Task: estimate the MACE-MPA-0 (machine-learned potential) result for Sc5Mn4Pd (space group P4/mmm).
Answer: incompressibility 63 GPa